Compound & Space group & System & Functional & Average Be–N bond length (3 bonds of the defect Be, 72-site supercell, single k-point) [Å] & Total magnetic moment (spin contribution) [μB] \\
\hline
wurtzite AlN & P63mc & Be on Al's site next to a vacancy of N, charge +2, Cs symmetry & r2SCAN & 1.704 & 0 \\